First-principles data

monoclinic MgCdW2O8 (space group #3), +2.4% strain applied along the [001] axis / r2SCAN meta-GGA / calculated band gap 3.5 eV
monoclinic SnCO4 (space group #9) / DFT (PBE) (remark: without LO-TO splitting) / top zone-centre optical mode 1160 cm-1